LDA run on tetragonal (P42/nmc) ZrO2 with La on 6.25% of the cation sites and compensating vacancies on 1.56% of the O sites, clamped to the polar phase's (001) plane at -1% biaxial strain, in its own lowest orientation, one quasi-random Zr30La2O63 cell (remark: not checked against measurements) finished: mean optical permittivity = 5.52
RPBE//rev-vdW-DF2 run on Ti(N(CH3)2) adsorbed at the (110) face of Al3Ti with Al termination (remark: the same calculation in rev-vdW-DF2 missed its lab check; the program warned about an electronic state) finished: formation energy (against Ti(s), CH4(g), NH3(g) and H2(g)) = 2.05 eV
RPBE ΔSCF on r2SCAN+rVV10 geometries run on pristine NiAl(110), Br atom (bonded to Al and 2 Ni of the surface; one of 2 alike) of reacted Br2 (split into 2 × Br (on Al and Ni)), adsorbed at an areal density of 1.08/nm² (remark: its lab check passed, but had no case like this; other products may be lower) finished: core-level Br 3d5/2 binding energy (from the Fermi level, calibrated to one measured line) = 69.34 eV
r2SCAN on r2SCAN+rVV10 geometries run on unsupported orthorhombic TiO2(110) film (α-PbO2 type, Pbcn, 4 cation layers), hkl relative to a 4.5 Å × 5.5 Å × 4.9 Å cell, unpassivated (remark: not checked against measurements) finished: surface energy (mean of both faces) = 1.17 J/m², magnitude of the difference between its faces' vacuum levels = 0.00 eV
r²SCAN run on oxygen vacancy with 2 incorporated hydrogen atoms near the interface of amorphous HfO2 on amorphous InGa3Zn2O8, 0.1 Å into the a-HfO2 from interface 2 (remark: one site in one model; one charge is only metastable; the glass itself may hold the carrier; includes a wider rearrangement of the stack; the same calculation in HSE06 missed its lab check) finished: transition level above valence band of amorphous InGa3Zn2O8 (+2/0) = 2.65 eV
RPBE run on H2S adsorbed on bare CoSi2(111), ending in a Si-Co-Si trilayer, coverage 0.91 per nm², reacted: split into SH (on Co and Si) and H (on Co), 1 S-H bond opened (remark: not checked against measurements; other products may be lower) finished: reactive adsorption energy from the gas (negative if exothermic) = -1.20 eV
rev-vdW-DF2 run on H2/Ru(0001) with 2.5 EtCp nm⁻² preadsorbed, cell cross-section 1.59 nm^2 (remark: an adsorbed state may be short-lived; only a state on top of the layer, and a chemisorbed one may have been missed) finished: net Bader charge on the adsorbate = -0.02 e, work function change on adsorption = 0.00 eV, highest harmonic wavenumber of the adsorbate = 4192 cm-1
r2SCAN+rVV10 run on adsorbate-free Si0.5Ge0.5(100) with p(2×2) dimer buckling, reaction SiH3Cl → SiH3* + Cl*, simulation cell cross-section 1.22 nm² (remark: one random arrangement of the alloy) finished: length of the new Cl-Si bond in the product = 2.10 Å, length of the new Si-Ge bond in the product = 2.38 Å
RPBE run on a 3-atom Re cluster on W(110), lowest form found, unreacted with the surface (remark: the same calculation in r2SCAN+rVV10 missed its lab check) finished: binding energy per atom against isolated adatoms (positive if bound) = 0.02 eV, energy to detach one atom as an isolated adatom = 0.24 eV, energy per atom relative to the bulk metal = 0.77 eV, binding energy per atom against free atoms (positive if bound) = 6.27 eV
HSE06 on r2SCAN geometries run on hexagonal AlTa2C (P6_3/mmc, #194), vacancy-mediated cobalt diffusion, substituting for Al, as a complex with a vacant Al site (remark: not checked against measurements; a lower path may be missing; a hybrid on so coarse a k-mesh is unreliable in a metal; activation energies built on it missed their lab check) finished: migration barrier (within the (001) plane) = 0.95 eV, top of the highest hop in which the guest moves (above the lowest guest-vacancy pair) = 0.95 eV
PW6B95-D3(BJ)//ωB97X-D3(BJ) run on vapor-phase abstraction reaction of MoO2Br2 with hydrogen atoms producing MoO2Br and HBr (remark: the same calculation in ωB97M-V missed its lab check on activation energies; a far lower saddle may exist) finished: activation enthalpy at 298 K (from separated reactants, doublet path) = 18.3 kJ/mol
HSE06 on r2SCAN+rVV10 geometries run on free-standing (101) slab of polar orthorhombic (Pca21) ZrO2 with 6 cation layers, polar axis along c, clean surfaces (remark: not checked against measurements) finished: energy of the crystal that it was cut from relative to the bulk monoclinic (P21/c) phase = 62.7 meV per cation
r2SCAN+rVV10 run on (10-10) face of AlN whose topmost Al atoms each carry one NH2 and whose topmost N atoms each carry one H, band of the Al-N stretch of NH2 bonded to Al (mixed with the motion of the slab's own bonds; 2 modes per cell) at the reacting site before the step N-H* + SiMe3(NMe2) → N-SiMe3* + HNMe2, supercell cross-section 0.9 nm² finished: harmonic wavenumber of the band's lowest mode = 715 cm-1, harmonic wavenumber of the band's highest mode = 737 cm-1, harmonic wavenumber (as seen by a field normal to the surface) = 737 cm-1, harmonic wavenumber (as seen by a field parallel to the surface) = 730 cm-1
optB88-vdW//r2SCAN+rVV10 run on methylated amorphous SiO2 as a model for SiOCH, with 2.8 Si–CH3 nm⁻² and 1.4 OH nm⁻², reaction Ru(C6H6)(chd) → Ru(C6H6)* + chd (with further changes of bonds; Ru(C6H6)(chd) = (benzene)(1,3-cyclohexadiene)ruthenium), simulation cell cross-section 1.45 nm² (remark: r2SCAN+rVV10 missed its lab check on barriers; a lower path may exist; one patch of a glass that a learned potential made; other bonds change too; the slab may have a lower form) finished: activation barrier (from the adsorbed state) = 1.93 eV, transition-state energy (relative to the separated reactants) = 0.96 eV
RPBE//r2SCAN+rVV10 run on amorphous Al2O3 surface with an F coverage of 7.2 nm⁻², reaction Al* + 3 F* + 3 Si(CH3)3(OCH3)(g) → Al vacancy + Al(OCH3)3(g) + 3 SiF(CH3)3(g) at a top Al atom (originally bonded to 2 O and 2 F), 1.11 nm^2 surface supercell (remark: r2SCAN+rVV10 missed its lab check on which materials etch; one patch of a glass that a learned potential made; the surface is metastable, as it has a lower form) finished: overall reaction energy per atom removed = 1.57 eV
HSE06 ΔSCF on r2SCAN geometries run on diamond-cubic Ge (Fd-3m, #227), C(Ge)-O(i), at the measured lattice, charge 0, atom: C with 4 Ge at 2.05 to 2.11 Å, part of the defect (remark: such values missed their lab check; one k-point can split like atoms by about 0.3 eV) finished: core-level C 1s binding-energy shift (relative to C on Ge's site at charge 0) = -0.23 eV
optB88-vdW//r2SCAN+rVV10 run on pristine TiN(100), reaction thiophene → C4H4S* (with its ring open), simulation cell cross-section 1.16 nm² (remark: not checked against measurements) finished: reaction energy (from the separated reactants to the adsorbed products) = -0.75 eV
r2SCAN+rVV10//rev-vdW-DF2 run on the reaction Ir(MeCp)(cod)* → Ir(cyclo[CCH2CH2CHCHCH2CH2CH])(MeCp)* + H* on Ir(111) precovered with 0.6 (MeCp) per nm², 1.61 nm² cell, cod: 1,5-cyclooctadiene (remark: the same calculation in rev-vdW-DF2 missed its lab check on clean surfaces' barriers; any barrier to entering the layer is left out) finished: energy of the transition state relative to the gas-phase reactant = -1.12 eV
r2SCAN-D4/SMD//B3LYP-D4 run on Al–O bond cleavage in AlF2(H2O)-OAl(OH)2(H2O) (a cluster model of Al2O3) by H2O2 in aqueous solution with the reagent's O–O bond left intact, 3 additional explicit waters, etchant concentration 1 mol/L, via initial coordination of the entering group to the metal (remark: this method missed its lab check; the metal has fewer neighbors than in many solids, so may react far more easily than its film; the metal may hold too few waters; ωB97M-V's barriers on metals are below measured ones; forms with a further bridge, which can be much lower, were left out) finished: Gibbs energy barrier at 25 °C (largest rise from the reactants or any minimum reached first) = 49.7 kJ/mol, log10 of the Eyring rate per bond in s⁻¹ (25 °C, 1 mol/L of etchant) = 4.1
r²SCAN run on a-In–Ga–Zn–O with cation ratio In:Ga:Zn = 2:1:1, O atom (bonded to 2 In and 1 Ga at 1.85 to 2.15 Å), defect-free, melt-quenched sample 1 (remark: such values missed their lab check; a learned potential made the glass) finished: quadrupole coupling C_Q of ¹⁷O = 4.44 MHz, field-gradient asymmetry η = 0.51
r2SCAN-D4/SMD//B3LYP-D4 run on NH3-mediated hydrolytic cleavage of the Si–Si bond of the silicon model cluster SiH2(SiH3)-SiH3 in water, 3 additional explicit H₂O, etchant at 1 mol L⁻¹, associative reaction path (remark: this method missed its lab check; the change with temperature is unreliable) finished: log10 of the Eyring rate per bond in s⁻¹ (80 °C, 1 mol/L of etchant) = -0.9
r²SCAN run on amorphous phase of InGaZnO4 (270 K/ps quench), In atom (with a share of the trapped electrons; neighbours O at 2.15, 2.20, 2.20 and 2.24 Å; nearest metal Zn at 2.83 Å; 1.75 Å from the defect) at an O vacancy (charge 0; the missing O was bonded to 1 In and 2 Zn; nearest metals Zn at 1.4 Å, In at 1.7 Å, Zn at 1.8 Å, In at 3.2 Å and Zn at 3.5 Å) (remark: not checked against measurements; a learned potential made the glass; the structure isn't a minimum in HSE06; with the core hole its sign may differ) finished: initial-state In 1s binding-energy shift (relative to its element's mean in the defect-free film) = 0.58 eV, initial-state In 1s binding-energy shift (relative to the same atom without the defect) = 0.59 eV
LAK on r2SCAN geometries run on a-In–Ga–Zn–O with cation ratio In:Ga:Zn = 3:1:1, O atom (neighbours In at 2.12 Å (which has 4 O), In at 2.21 Å (6 O), In at 2.26 Å (5 O), In at 2.27 Å (6 O); 2.7 Å from the defect) at an O vacancy holding one H (charge 0; as H on metal; the missing O was bonded to 3 In; nearest metals In at 2.0 Å, In at 2.1 Å, In at 2.1 Å, Ga at 3.5 Å and In at 3.8 Å) (remark: a learned potential made the glass; it may ionize in a larger cell; this form is never the stable one in HSE06) finished: net s spin on the atom (in its PAW sphere) = 0.007 electrons, net p spin on the atom (in its PAW sphere) = 0.055 electrons
detailed balance with unit sticking on RPBE//rev-vdW-DF2 run on O2 adsorbed on Co/Si-terminated CoSi(100) (remark: the same calculation in rev-vdW-DF2 missed its lab check on binding energies; some starts fell apart, so it may be short-lived) finished: log10 of the desorption rate constant in s⁻¹ (200 °C) = -0.8, log10 of the desorption rate constant in s⁻¹ (300 °C) = 2.2, log10 of the desorption rate constant in s⁻¹ (400 °C) = 4.3